Formula; Space group; Case; Method; Remark; Substitution energy [eV]
paolovite (Pd2Sn); -; Mg at the Sn position, 1/8 substitution; HSE06; -; -0.43
ordered chalcopyrite ZnSnP2; -; Y at the Sn position, 1/8 substitution; rev-vdW-DF2; -; -0.76
GaAl3P2As2; Cmm2; Sn substituting for Ga, 1 in 4; HSE06; doubtful: it includes the strain energy of another functional's geometry; 1.93
TlBr2I; #194; Te at the I position, 1/8 substitution; MACE-MPA-0 (machine-learned potential); doubtful: it relaxed to a cell whose proportions differ from the given one's by over 8%; 0.72
Pt2Cu4Al9; R3; Pb substituting for Pt (site 2 of 2), 1 in 4; PET-MAD-S 1.6 (machine-learned potential); -; 6.03
ilmenite-type NiTiO3; -; Pb at the Ni position, 1/8 substitution; LDA; "not the ground state; doubtful: it includes the strain energy of another functional's geometry"; 0.82
VW2Si6; #139; Ta at the vanadium position, 1/4 substitution; MACE-MPA-0 (machine-learned potential); -; 0.21
Pd3Cu3In2; #47; Pt at the Pd position (site 2 of 3), 1/12 substitution; PBEsol; -; -0.02
NbAu2; #191; Pd at the Au position, 1/18 substitution; HSE06; -; -0.79
Y2C3N6; C2/m; Al substituting for C (site 1 of 2), 1 in 9; HSE06; -; 1.99
Fr2AlSb2; C2/c; Cd substituting for Al, 1 in 6; HSE06; doubtful: this method may have relaxed the cell to another structure than the given one; -0.18
Ni9Ge2As; #123; Bi at the Ge position, 1/8 substitution; LDA; doubtful: it includes the strain energy of another functional's geometry; 2.54
CoWP2; #194; Ni at the Co position, 1/8 substitution; MACE-MPA-0 (machine-learned potential); -; 0.08
TiNbAl2; #123; Ta at the Nb position, 1/8 substitution; optPBE-vdW; -; 0.21
kyanite (Al2SiO5); -; Ir at the Al position (site 1 of 4), 1/8 substitution; HSE06; -; 7.19
Sc7Te; #63; Se at the Te position, 1/4 substitution; PBEsol; doubtful: it relaxed to a cell whose proportions differ from the given one's by over 8%; -0.70
Mg2Pt3Al; #65; Li at the Mg position (site 3 of 3), 1/12 substitution; HSE06; -; 0.30
Ti2InN; P63/mmc; B substituting for N, 1 in 8; r2SCAN+SOC; -; 2.26
Ag5SbS4; #36; Mg at the Sb position, 1/4 substitution; BEEF-vdW; doubtful: it includes the strain energy of another functional's geometry; -0.87
ordered Sn0.4375Si0.5625; #8; As at the Si position (site 3 of 9), 1/27 substitution; PBEsol; doubtful; 0.11
CoPt4; #12; Al at the Pt position, 1/24 substitution; PBEsol; -; -2.34
A15 Nb3Te; -; B at the Te position, 1/8 substitution; r2SCAN+SOC; -; 1.53
kesterite Cu2ZnSnSe4; #82; Hf at the Cu position (site 1 of 2), 1/10 substitution; r2SCAN+rVV10+SOC; doubtful: it includes the strain energy of another functional's geometry; 0.04
In2Ga5P6As; #1; Pb at the In position (next to 2 As and 2 P), 1/4 substitution; mBEEF; doubtful: it includes the strain energy of another functional's geometry; 1.73
InGaP2; P-4m2; Si substituting for Ga (site 3 of 3), 1 in 8; LDA; doubtful: it includes the strain energy of another functional's geometry; 1.12
Sc3Co2Ga; #123; Mn at the Co position, 1/8 substitution; PBEsol; -; 0.97
MnGa12; #204; Co at the Mn position, 1/4 substitution; PBEsol; doubtful; -0.21
Mg3Y3PtSi2; #157; As at the Si position, 1/12 substitution; r2SCAN; -; -1.44
A15 Nb3Au; -; Ir at the Nb position, 1/24 substitution; r2SCAN+SOC; doubtful: it includes the strain energy of another functional's geometry; -0.62
Rb3MgH5; #140; K at the Rb position (8-fold site), 1/12 substitution; PBEsol+D3; doubtful: it includes the strain energy of another functional's geometry; 0.04
C15 TiCo2; #227; Ba at the Ti position, 1/8 substitution; vdW-DF2; -; 3.36
GaB4P5; #44; Si at the B position (site 1 of 2), 1/12 substitution; r2SCAN+rVV10; -; 1.60